Computed values

1. LiPtGa2 [Fm-3m]: r²SCAN (remark: −1.30 eV on another face) meta-GGA (r2SCAN) adsorption energy for *S -1.994 eV
2. BaPd3Cu2(11-21) slab [P6/mmm, hexagonal], slab: large: r²SCAN meta-GGA (r2SCAN) adsorption energy for *S -2.74 eV
3. Ho3Pt2Ga9(100) slab [Immm, orthorhombic], slab: large: r²SCAN meta-GGA (r2SCAN) adsorption energy for *S -2.505 eV
4. LuCo3CuB [P6/mmm], (10-10) surface, slab: large: r²SCAN meta-GGA (r2SCAN) adsorption energy for *S -3.65 eV